DD-PBE0 predicts that interstitial O in amorphous In-Ga-Zn-O with an In:Ga:Zn atomic ratio of 1:3:2 (remark: a learned potential made the glass; not checked against measurements; it may sooner change its charge at most sites; a lower hop is often missed) has a standard deviation over sites of the lowest single-hop barrier (charge 0, the O-O bond passes to another pair of O) of 0.23 eV.
HSE gives substitutional Cl at the O site in amorphous In2O3 (remark: a learned potential made the glass; not checked against measurements; a lower hop is often missed; one hop doesn't show how mobile it is) a standard deviation over sites of the lowest single-hop barrier for Cl migration, charge +1 of 0.34 eV.
HSE06 (relaxed in HSE06) predicts that the O-site Cl dopant in amorphous InGaZnO (In/Ga/Zn = 2/1/1) (remark: a learned potential made the glass; not checked against measurements; a lower hop is often missed; one hop doesn't show how mobile it is) has a standard deviation over sites of the lowest single-hop barrier for Cl migration, charge +1 of 0.68 eV.
r²SCAN gives missing oxygen atom in amorphous In-Mg-Zn oxide with In, Mg and Zn in the atomic ratio 3:1:2 (remark: a learned potential made the glass; not checked against measurements) a standard deviation over sites of the lowest single-hop vacancy migration barrier, charge +2 of 0.27 eV.
HISS gives interstitial hydrogen in amorphous indium zinc oxide (In:Zn = 1:3) (remark: a learned potential made the glass; not checked against measurements) a σ_sites of the minimum single-hop proton hopping barrier to another O, q = +1 of 0.22 eV.
HSE gives interstitial O in amorphous In-Zn oxide (In:Zn = 2:1) (remark: a learned potential made the glass; not checked against measurements; it may sooner change its charge at most sites; a lower hop is often missed) a standard deviation over sites of the lowest single-hop barrier (charge -2, the spare oxide ion moves on) of 0.34 eV and a standard deviation over sites of the lowest single-hop barrier (charge 0, the O-O bond passes to another pair of O) of 0.30 eV.
HSE06 (relaxed in HSE06) predicts that a V_O filled by one H in amorphous In-Ge-O, In:Ge = 5:1 (remark: a learned potential made the glass; not checked against measurements; in r2SCAN it would probably ionise first at some sites) has a std. dev. of the lowest single-hop energy barrier over sites, H migration among metal sites, charge state +1 of 0.62 eV and a σ of the lowest single-hop energy barrier over sites, metal-bound H → hydroxyl, charge +1 of 0.34 eV.
r²SCAN predicts that Cl interstitial defect in a low-density amorphous InGaZnO4 network (4.75 g cm⁻³) (remark: a learned potential made the glass; not checked against measurements; a lower hop is often missed; one hop doesn't show how mobile it is) has a standard deviation over sites of the lowest single-hop barrier for Cl migration, charge -1 of 0.51 eV.
DD-PBE0 gives the O-site F dopant in amorphous InGaZnO (In/Ga/Zn = 1/4/1) (remark: a learned potential made the glass; not checked against measurements; a lower hop is often missed; one hop doesn't show how mobile it is) a standard deviation over sites of the lowest single-hop barrier for F migration, charge +1 of 0.62 eV.
DD-PBE0 gives interstitial F in amorphous In-Ga-Zn oxide (In:Ga:Zn = 3:1:1) (remark: a learned potential made the glass; not checked against measurements; a lower hop is often missed; one hop doesn't show how mobile it is) a standard deviation over sites of the lowest single-hop barrier for F migration, charge -1 of 0.29 eV.
HISS gives the O-site F dopant in amorphous InGaZnO (In/Ga/Zn = 5/1/3) (remark: a learned potential made the glass; not checked against measurements; a lower hop is often missed; one hop doesn't show how mobile it is) a standard deviation over sites of the lowest single-hop barrier for F migration, charge +1 of 0.55 eV.
r²SCAN predicts that O vacancy in amorphous In–Ti–O with a cation ratio In:Ti of 5:1 (remark: a learned potential made the glass; not checked against measurements) has a standard deviation over sites of the lowest single-hop vacancy migration barrier, charge +2 of 0.32 eV.
HISS gives the O-site F dopant in amorphous InGaZnO (In/Ga/Zn = 4/2/3) (remark: a learned potential made the glass; not checked against measurements; a lower hop is often missed; one hop doesn't show how mobile it is) a standard deviation over sites of the lowest single-hop barrier for F migration, charge +1 of 0.41 eV.
r²SCAN predicts that interstitial hydrogen in amorphous indium silicon oxide (In:Si = 5:1) (remark: a learned potential made the glass; not checked against measurements) has a σ_sites of the minimum single-hop proton hopping barrier to another O, q = +1 of 0.28 eV.
HSE06 (relaxed in HSE06) gives interstitial O in amorphous In-Ga-Zn oxide (In:Ga:Zn = 1:1:4) (remark: a learned potential made the glass; not checked against measurements; it may sooner change its charge at some sites; a lower hop is often missed) a standard deviation over sites of the lowest single-hop barrier (charge -2, the spare oxide ion moves on) of 0.23 eV.
HISS predicts that interstitial oxygen in amorphous indium zinc oxide (In:Zn = 1:5) (remark: a learned potential made the glass; not checked against measurements; it may sooner change its charge at most sites; a lower hop is often missed) has a standard deviation over sites of the lowest single-hop barrier (charge -2, the spare oxide ion moves on) of 0.39 eV and a standard deviation over sites of the lowest single-hop barrier (charge 0, the O-O bond passes to another pair of O) of 0.24 eV.
r²SCAN predicts that interstitial hydrogen in amorphous tin zinc oxide (Sn:Zn = 1:1) (remark: a learned potential made the glass; not checked against measurements; in r2SCAN it would probably ionise first at some sites) has a std. dev. of the lowest single-hop energy barrier over sites, H migration among metal sites, charge state -1 of 0.47 eV.